Calculated properties

the B3 ZnO(110) surface (8.0 Å thick layer) was studied in rigid-ion Morse (force field), where its γ_surf equals 1.3 J/m2.

Y2BiNbO7 [No. 74] was studied in HSE06@PBE, where its calculated bandgap energy equals 3.2 eV.

An atomically thin sheet of Hf2PS2Cl [No. 6] (1 monolayer) was studied in HSE06@PBE, where its calculated E_g^dir equals 1.156 eV.

Within PBE, S substituting for Se (next to 3 Cd and 1 Hg) in CdHgSe2 [P3m1] (1 in 18) is found to have a unit-cell parameter a of 4.401 Å, a cell parameter along the c axis of 7.191 Å, a ⟨d_NN⟩ (dopant site, 4-fold coordination) of 2.604 Å and a relative change in mean atomic volume of -0.740 %.

Within r2SCAN, Ti2Cu [No. 139] is found to have a unit-cell parameter a of 2.926 Å, a cell parameter along the c axis of 10.68 Å, a theoretical density of 5.783 g/cm^3, a mean nearest-neighbor separation of 2.693 Å and a minimum nearest-neighbour distance of 2.693 Å. Measurements on it find a = 2.944 Å (MoSi2 type).

Within r2SCAN, the (110) surface of GeSi3 [Cmcm] (12.7 Å film, hydrogen-capped) is found to have a calculated bandgap energy of 1.1 eV.

Within PBEsol, the zinc blende ZnSe(110) surface [No. 216] (8.0 Å thick layer) is found to have a γ_surf of 0.4 J/m2. In experiments on it, the surface energy is 0.6 J/m² ((110) face, fracture energy, fracture experiments).

A neutral Cs-site vacancy (VCs) in vacancy-ordered double perovskite Cs2PtI6 (supercell of 36 atoms) was studied in PBEsol, where its average outward relaxation of the first-neighbor shell around the defect equals 0.011 Å and its maximum change in position of a host atom equals 0.020 Å.

Within PBE, In4Al4As3PBi4 [No. 44] (remark: doubtful: so small a gap may close between the k-points) is found to have a calculated bandgap energy of 0.0 eV.

Within r2SCAN+SOC, a neutral N-on-C antisite defect (NC) in TiTaCN [No. 160] (supercell of 28 atoms) is found to have a density of states within about 0.4 eV of the Fermi energy of 0.331 states/eV per atom.

Within r2SCAN, a neutral Pt vacancy in MnPtSb [F-43m] (24-atom cell) is found to have a density of states within about 0.4 eV of the Fermi energy of 0.329 states/eV per atom, a near-E_F spin polarization of 41.46 %, a net spin magnetisation per cell of 33.18 Bohr magnetons and a maximum local spin moment of 4.168 Bohr magnetons.

Within PBE, Zn substituting for Lu in LuAlO3 [R3m] (1 in 7) is found to have a maximum local spin moment of 0.145 Bohr magnetons.